Computed values

[In(C3H6NO2)(H2O)4]²⁺ dissolved in water, octahedral, singlet, ligand bound by 1 amine N and 1 carboxyl O; ligand, in any protonation state: L-alaninate
functional: B3LYP-D4/C-PCM with no outer waters
O-H bond length of the most positive H: 0.974 Å
zero-point energy: 519.0 kJ/mol
coordination number of In: 6